First-principles data

| crystal | space group | system | theory | remark | result |
|---|---|---|---|---|---|
| intermetallic TaAu5 | No. 12 | - | PBEsol | - | electronic DOS in a window of about ±0.2 eV centered on the Fermi energy 0.463 states/eV per atom |
| intermetallic TaIr4Al5 | No. 123 | (110) surface plane, 8.3 Å film | SCAN+rVV10 | - | electronic DOS in a window of about ±0.2 eV centered on the Fermi energy 0.400 states/eV per atom |
| intermetallic La3Pd2Au3 | No. 63 | (110) surface plane, 7.7 Å film | HSE06 | - | electronic DOS in a window of about ±0.2 eV centered on the Fermi energy 0.509 states/eV per atom |
| ordered Ga1.5Al0.5NAs | No. 8 | - | r2SCAN | - | electronic DOS in a window of about ±0.2 eV centered on the Fermi energy 0.105 states/eV per atom |
| U2N2Te | No. 139 | - | r2SCAN | - | electronic DOS in a window of about ±0.2 eV centered on the Fermi energy 0.673 states/eV per atom; spin polarisation of the electronic states near the Fermi level 100 %; largest atomic spin magnetic moment 1.958 μ_B |
| Heusler ScPd2In | No. 225 | (110) surface plane, 9.2 Å film | rVV10 | - | electronic DOS in a window of about ±0.2 eV centered on the Fermi energy 0.535 states/eV per atom |
| intermetallic LaRh2NiGa4 | No. 166 | (10-10) surface plane, 6.0 Å film | HSE06 | - | electronic DOS in a window of about ±0.2 eV centered on the Fermi energy 0.469 states/eV per atom |
| intermetallic TiAuAl | - | (11-20) thin film, about 9 Å thick, with Cd for the outermost Al | LDA | - | electronic DOS in a window of about ±0.2 eV centered on the Fermi energy 1.093 states/eV per atom |
| intermetallic PdCuIn4 | No. 97 | - | HSE06 | doubtful | electronic DOS in a window of about ±0.2 eV centered on the Fermi energy 0.328 states/eV per atom |
| Ti2NbMoC4 | R-3m | (11-20) surface, 7.7 Å film | r2SCAN | - | electronic DOS in a window of about ±0.2 eV centered on the Fermi energy 0.407 states/eV per atom |
| Zr2InN (zirconium indium nitride) | - | (11-20) thin film, about 10 Å thick (on the ordered crystal's own axes), with Al for the outermost In | r2SCAN | - | electronic DOS in a window of about ±0.2 eV centered on the Fermi energy 0.455 states/eV per atom |
| HfZrCS | No. 160 | (11-20) surface plane, 8.4 Å film | HSE06 | - | electronic DOS in a window of about ±0.2 eV centered on the Fermi energy 0.273 states/eV per atom |
| intermetallic TaWMo | No. 107 | - | HSE06 | - | electronic DOS in a window of about ±0.2 eV centered on the Fermi energy 0.329 states/eV per atom; mean carrier speed at the Fermi energy 8.623 10⁵ m/s |
| La2IrPd | P4/mmm | - | HSEsol | - | electronic DOS in a window of about ±0.2 eV centered on the Fermi energy 0.391 states/eV per atom; mean carrier speed at the Fermi energy 7.542 10⁵ m/s |
| bcc Au | - | (311) surface plane, 9.3 Å film | r2SCAN | doubtful | electronic DOS in a window of about ±0.2 eV centered on the Fermi energy 0.265 states/eV per atom |
| Sc3PdO (scandium palladium oxide) | No. 63 | (110) surface plane, 9.5 Å film | HSE06 | - | electronic DOS in a window of about ±0.2 eV centered on the Fermi energy 0.569 states/eV per atom |
| Ti2ZnO (titanium zinc oxide) | No. 63 | (110) surface plane, 8.7 Å film | HSE12s | - | electronic DOS in a window of about ±0.2 eV centered on the Fermi energy 0.453 states/eV per atom |
| intermetallic TaPt2 | - | (001) thin film, about 8 Å thick ({11-20} on the underlying hexagonal axes) | PBEsol+D3(BJ)-ATM | - | electronic DOS in a window of about ±0.2 eV centered on the Fermi energy 0.504 states/eV per atom |
| Pd2Ni | I4/mmm | (001) surface, 10.9 Å film | r2SCAN | - | electronic DOS in a window of about ±0.2 eV centered on the Fermi energy 1.031 states/eV per atom; spin polarisation of the electronic states near the Fermi level -70.60 %; largest atomic spin magnetic moment 1.035 μ_B |
| intermetallic TiV3 | No. 129 | - | PBEsol | - | electronic DOS in a window of about ±0.2 eV centered on the Fermi energy 1.728 states/eV per atom; Hill-averaged shear modulus G_H 23.97 GPa; isotropic Young's modulus in the Voigt–Reuss–Hill (VRH) scheme 68.56 GPa; elastic stiffness coefficient c11 252.2 GPa; elastic stiffness coefficient c12 120.0 GPa; elastic stiffness coefficient c13 129.3 GPa |
| intermetallic PtCu5Zn6 | No. 71 | (001) surface plane, 5.7 Å film | SG4 | - | electronic DOS in a window of about ±0.2 eV centered on the Fermi energy 0.335 states/eV per atom |
| Sc2SiSe | Cmcm | (001) surface, 5.6 Å film | r2SCAN+SOC | - | electronic DOS in a window of about ±0.2 eV centered on the Fermi energy 0.678 states/eV per atom |
| intermetallic Ta3W2Mo3 | No. 71 | - | PBEsol | - | electronic DOS in a window of about ±0.2 eV centered on the Fermi energy 0.450 states/eV per atom; Hill-averaged shear modulus G_H 119.9 GPa; isotropic Young's modulus in the Voigt–Reuss–Hill (VRH) scheme 312.6 GPa; Poisson's ratio (Voigt–Reuss–Hill average) 0.304; isotropic aggregate V_P 5.256 km s⁻¹; transverse wave speed c_T in a polycrystalline solid 2.790 km s⁻¹ |
| Nb5W2 | I4/mmm | (100) surface, 8.0 Å film | r2SCAN+SOC | - | electronic DOS in a window of about ±0.2 eV centered on the Fermi energy 0.925 states/eV per atom |